When orthorhombic ZnNiO(AsO₄) (space group Pnma) is calculated with r2SCAN+U, the electrons per atom (filled shells, As 4p) is 1.2, the band centre from the valence band top (filled shells, As 4p) is -5.51 eV, the electrons per atom (filled shells, O 2p) is 5.0 and the band centre from the valence band top (filled shells, O 2p) is -3.19 eV.
When rhombohedral Mg₃HgCl₈ (space group R3̄m) is calculated with r2SCAN+rVV10, the electrons per atom (filled shells, Hg 5d) is 10, the band centre from the valence band top (filled shells, Hg 5d) is -5.26 eV, the electrons per atom (filled shells, Cl 3p) is 5.7 and the band centre from the valence band top (filled shells, Cl 3p) is -1.98 eV.
We ran r2SCAN on tetragonal WCo₅Al₄ (space group P4/mmm) and found that its electrons per atom (filled shells, W 5d) is 5.0, its band centre from the Fermi level (filled shells, W 5d) is -3.18 eV, its electrons per atom (filled shells, Co 3d) is 8.0, its band centre from the Fermi level (filled shells, Co 3d) is -2.31 eV, its electrons per atom (filled shells, Al 3p) is 2.4 and its band centre from the Fermi level (filled shells, Al 3p) is -4.46 eV.
When RbBe2CrF8 (space group R-3) is calculated with r2SCAN+U, the electrons per atom (filled shells, Rb 4p) is 6.0, the band centre from the valence band top (filled shells, Rb 4p) is -7.31 eV, the electrons per atom (filled shells, Cr 3d) is 3.8, the band centre from the valence band top (filled shells, Cr 3d) is -1.93 eV, the electrons per atom (filled shells, F 2p) is 5.6 and the band centre from the valence band top (filled shells, F 2p) is -3.23 eV.